Computed values

1. amorphous In-Ga oxide (In:Ga = 2:1), O atom (bonded to 1 In and 2 Ga; to 2 In and 1 Ga without the defect; 3.95 Å from the defect) at an O vacancy (charge 0; the missing O was bonded to 4 In; nearest metals In at 1.7 Å, In at 1.9 Å, In at 2.3 Å, In at 2.4 Å and Ga at 3.5 Å): LAK on r²SCAN geometries (remark: such values missed their lab check; a learned potential made the glass; it may ionize in a larger cell; the sign means little, as η is near 1) electric quadrupole coupling constant C_Q of the O-17 nucleus 4.24 MHz
2. gaseous BH3(OMe2), name: (dimethyl ether)trihydridoboron: binary-encounter-Bethe (BEB) theory on Hartree-Fock orbitals with an ωB97M-V threshold (remark: this method missed its lab check) peak total electron-impact ionisation cross-section 10.1 Å²
3. Ga1 N1, Al-for-Ga substitution (Al_{Ga}), charge 0, C3v symmetry, local vibrational mode: the 2nd highest of 2, in a phonon gap: HSE06 at r²SCAN's lattice (remark: its lab check passed, but had no case like this) mode frequency (harmonic) 389 cm-1
4. hydroxylated m-HfO2(-111) surface (OH coverage: 2.3 nm⁻² terminal, 2.3 nm⁻² bridging), band of the Hf-O stretch of OH bonded to two Hf (mixed with the antisymmetric Hf-O stretch of O bonded to three Hf and Mo; one mode per cell) at the reacting site after the step O-H* + MoF6 → O-MoF5* + HF, A_cell = 1.3 nm²: r²SCAN+rVV10 (remark: not checked against measurements; other bonds also changed, which the equation doesn't show; the product may have lower forms; less sure, as it couples to atoms that were held) IR intensity per cell with the field normal to the surface 0.0 km/mol
5. reaction Ru(C2H5)Cp(CO)2* → Ru(CH3CH)Cp(CO)2* + H* on Ru(10-15) precovered with 1.8 (Cp) per nm², lateral cell area: 1.69 nm²: harmonic transition-state theory on RPBE//rev-vdW-DF2 (remark: the barrier may be far too high, as the path may not begin at the reactant's lowest pose; may be too fast, as any rise to the separated fragments isn't counted) log10 k_fwd (s⁻¹) at 200 °C 9.8, log10 k_fwd (s⁻¹) at 300 °C 10.2, log10 k_fwd (s⁻¹) at 400 °C 10.5, log10 γ (reaction probability per gas-phase collision with the surface, no blocking by the layer, 300 °C) -4.2
6. As-for-Si substitution at the coincidence interface of O-terminated α-quartz SiO2(0001) on tetragonal MoSi2(110), A = 1.59 nm² per solute, coincidence lattice of 9:7 surface meshes, azimuthal rotation 19°, SiO2 strained by 4.4% and 4%: RPBE (remark: not checked against measurements; an idealized interface, with no sites tried inside the SiO2; the partner has distorted) solute segregation energy to the energetically preferred site from a substitutional site in bulk MoSi2 (negative if bound) -1.00 eV
7. the second transition state in the aqueous cleavage of the Si-O bond of Si(CH3)F2-OSiH3 (a cluster model of a low-k organosilicate) by water (helped by H3PO4), 3 further explicit waters, etchant at 1 mol/L, associative path; at this point: H transfer: B3LYP-D4/C-PCM Si–O(leaving group) distance 1.810 Å, imaginary-mode frequency ν_i (magnitude) 358 cm-1
8. adsorbed Ir(acac)(CO)2 → adsorbed Ir(CO)2 + adsorbed acac on Ir(111) pre-covered by CO at 5.6 nm⁻², 1.61 nm² cell, acac: acetylacetonate: optB88-vdW//rev-vdW-DF2 (remark: the same calculation in rev-vdW-DF2 missed its lab check on clean surfaces' barriers; DFT didn't follow the whole path) forward activation barrier from the adsorbed reactant 1.04 eV, energy of the activated complex relative to the reactant in the gas phase -1.12 eV
9. 2-atom W cluster on bare C54-TiSi2(001), lowest-energy geometry found, no chemical reaction with the support: RPBE (remark: the same calculation in r2SCAN+rVV10 missed its lab check; rests on an intact structure that is metastable against reacting with the surface; the thin slab distorts; the surface is metastable, as it has a lower form) energy gain per atom on clustering of isolated adatoms (positive if clustering is favourable) 0.63 eV, detachment energy of one atom to an isolated adatom 1.26 eV, energy per atom relative to the bulk metal 2.27 eV, E_b = (E_slab + n E_atom − E_cluster/slab)/n 5.39 eV
10. clean GaAs(110), reaction PH3(g) → PH2* + H* (dissociative adsorption; PH2 goes to the Al atom and H to the As atom) at two bonded surface atoms (bare Al and bare As), 1.35 nm² cell: HSE06-D3(BJ)//r²SCAN+rVV10 (remark: not checked against measurements) binding energy before reaction (negative if bound) -1.16 eV, energy change on going from the separated reactants to the product -0.89 eV
11. HfN (Fm-3m), free-standing 0.43 nm diameter [111] nanowire, 10 atoms per repeat, as Hf5N5: RPBE on rescaled r²SCAN geometries (remark: this method missed its lab check on elements' work functions; counted from a Fermi level inside its gap) work function Φ 2.98 eV
12. clean Rh(111), band of the C-C stretch of CH bonded to two C and Ru (the higher in wavenumber of 2 such; 2 modes per cell) at the reacting site after the step RuCp2 → Ru(C5H5)* + C5H5*, A_cell = 1.0 nm²: PBEsol (remark: the product may have lower forms) average length of the stretching bonds 1.430 Å
13. InGaZnO4 in a low-density amorphous state at 5.53 g/cm³, Ga atom (neighbours O at 1.83, 1.84 and 1.86 Å; H at 1.66 Å; nearest metal In at 3.02 Å; 1.66 Å from the defect) at an O vacancy holding one H (charge 0; as H on metal; the missing O was bonded to 2 In, 1 Ga and 1 Zn; nearest metals Ga at 1.8 Å, In at 2.0 Å, In at 2.5 Å, Zn at 2.6 Å and In at 3.2 Å): r2SCAN (remark: a learned potential made the glass; this form is never the stable one in HSE06) s-like net spin within the atom's PAW radius 0.010 electrons, p spin population ρ_p inside the atom's PAW sphere 0.018 electrons, d component of the site-projected spin magnetisation (PAW sphere) 0.005 electrons
14. hydroxylated wurtzite-phase ZnO(0001) surface, with 5.6 bridging OH per nm², reaction O-H* + InCl3 → O-InCl2* + HCl (first ligand exchange), lateral cell size 1.08 nm²: HSE06-D3(BJ)//r²SCAN+rVV10 (remark: not checked against measurements; the polar slab has an unscreened field) final-state energy with the by-product desorbed, referenced to the isolated reactants -1.10 eV, energy of the adsorbed products relative to the separated reactants, prior to desorption -1.58 eV, ΔE_des (gaseous product) 0.48 eV
15. Cd1 Mg3 Te4 (P-43m), C interstitial (C_{i}), alloy with ordered site occupancies: r²SCAN+rVV10 (remark: the spin is unsure; a lower state may be missing) unpaired electron number in the q = +3 state 1, unpaired electron number in the q = +2 state 0.0, unpaired electron number in the q = +1 state 1, unpaired electron number in the q = 0 state 2, unpaired electron number in the q = -1 state 1, unpaired electron number in the q = -2 state 0.0
16. Bi3 Sb1 Te6 (R-3m), B-for-Te substitution (B_{Te}), chemically ordered alloy, 3a site, 6 Bi neighbors, mean bond length 3.26 Å: DD-RSH-CAM (remark: a charge may not be stable; a further charge may be stable; this method missed its lab check) maximum stable charge state, q_max 5 e, minimum stable charge q_min -3 e